With r2SCAN meta-GGA, we obtain for a suspended 1.55 nm diameter [110]-oriented nanowire of cubic ScAl3 (Pm-3m, No. 221) (64-atom Al48Sc16 repeat unit) (remark: this method missed its lab check on elements' work functions) a work function of 3.97 eV.
With r2SCAN with HSE06 band edges, we obtain for a tungsten interstitial (W_i) in anatase TiO2 (I41/amd, No. 141) (remark: a lower state may be missing; spin-orbit coupling matters here, and is left out; less sure for a partly filled d or f shell; an unsure finite-size correction; a charge may not be stable; the host's gap is unsure) a transition level above valence band (+6/+5) of 2.49 eV, a transition level below conduction band (+6/+5) of 1.14 eV, a transition level above valence band (+5/+4) of 2.54 eV and a transition level below conduction band (+5/+4) of 1.09 eV.
Calculations on tungsten (110) substrate carrying an adsorbed layer of atomic chlorine (simulation cell of 1.14 nm² in the surface plane) with rev-vdW-DF2 (remark: at best metastable in rev-vdW-DF2; lies above a mixture of thinner and denser layers in rev-vdW-DF2) yield a mean formation energy per adsorbate (13.2 per nm², against Cl2(g)) of -1.83 eV.
Calculations on a free-standing (010) film of 7 cation layers cut from β (C2/m) Ga2O3 (indexed on a 12.2 × 3.0 × 5.8 Å cell, bare) with one-shot HSE06 on r2SCAN+rVV10 orbitals and geometries (remark: not checked against measurements; it may have no barrier to the lower form; only metastable; the k-mesh can miss a band edge) yield an electron affinity (from the bulk band edge, face with the higher vacuum level) of 4.44 eV and an electron affinity (from the bulk band edge, face with the lower vacuum level) of 4.25 eV.
With RPBE, we obtain for palladium cluster containing 5 atoms, supported on ruthenium(0001) (unreacted with the surface) (remark: the same calculation in r2SCAN+rVV10 missed its lab check) an energy of the heaped or upright form less the flat-lying form of 1.18 eV.
Calculations on a gain peak (mostly the Si-H stretch of SiH bonded to three Si) in the infrared difference spectrum (after less before, reacting groups only, field normal to the surface, 20 cm-1 line width) of the step SiHCl3(g) → SiCl3* + H* (at two bonded surface atoms (bare Si and bare Si)) on Si(110) slab with H atoms on the remaining surface sites (lateral cell size 1.3 nm²) with r2SCAN+rVV10 (remark: the product may have lower forms) yield a harmonic wavenumber of 2180 cm-1.
Calculations on (110)-oriented CoAl with Al(N(CH3)2)2Cp adsorbed on its Al/Co-terminated surface with r2SCAN+rVV10//rev-vdW-DF2 (remark: the same calculation in rev-vdW-DF2 missed its lab check on binding energies; the program warned about an electronic state; the slab's lower magnetic state isn't used) yield a harmonic free energy of adsorption at 10 Pa (200 °C) of -2.29 eV, a harmonic free energy of adsorption at 10 Pa (300 °C) of -1.93 eV and a harmonic free energy of adsorption at 10 Pa (400 °C) of -1.58 eV.
With DD-r2SCAN, we obtain for substitutional osmium on the indium site (OsIn) in cubic In2O3 (most stable geometry for each charge state) (remark: its two charges lie on unlike sites or axes; not checked against measurements) a transition level above valence band (+3/+2) of 0.82 eV, a pressure coefficient of the transition level's height above the valence band (+3/+2) of -21 meV/GPa and a pressure coefficient of the transition level's depth below the conduction band (+3/+2) of 57 meV/GPa.
Calculations on diffusion of interstitial tungsten in hexagonal AlTi2N (P63/mmc, No. 194) with r2SCAN meta-GGA yield a magnetic moment of W (at the transition state) of 0.0 μB, a relaxation volume (at the transition state) of 14.7 Å³, a shortest W-Al distance (at the transition state) of 2.44 Å and a shortest W-Ti distance (at the transition state) of 2.55 Å.
With scalar-relativistic Hartree-Fock, we obtain for an isolated pair of neutral Ar and Ge atoms (lowest electronic state found, relative to the separate atoms) (remark: not checked against measurements) an interaction energy (0.5 Å apart) of 1127.4 eV, an interaction energy (0.6 Å apart) of 610.7 eV, an interaction energy (0.7 Å apart) of 358.7 eV, an interaction energy (0.8 Å apart) of 227.4 eV, an interaction energy (0.9 Å apart) of 151.5 eV and an interaction energy (1 Å apart) of 103.2 eV.
With HSE06 on r2SCAN geometries, we obtain for an O atom (bonded to 2 Ga and 1 Zn; 3.70 Å from the defect) at interstitial H (charge +1; as a hydroxyl; nearest metals Ga at 2.5 Å, Zn at 2.5 Å, In at 3.0 Å, Ga at 3.4 Å and In at 3.4 Å) in amorphous multicomponent oxide with In, Ga and Zn cations in a mole ratio of 1:4:1 (remark: such values missed their lab check; a learned potential made the glass) a quadrupole coupling C_Q of ¹⁷O of 5.14 MHz.
Calculations on amorphous indium gallium zinc oxide (In:Ga:Zn = 2:1:3 in atomic ratio) with interstitial hydrogen (site-averaged) with HISS + transition-state theory with r2SCAN prefactors (remark: a learned potential made the glass; not checked against measurements) yield a log10 of the lowest-barrier hop's rate per second (charge +1, the proton moves to another O, at 100 °C) of 5.9, a log10 of the lowest-barrier hop's rate per second (charge +1, the proton moves to another O, at 250 °C) of 7.7 and a log10 of the lowest-barrier hop's rate per second (charge +1, the proton moves to another O, at 400 °C) of 8.9.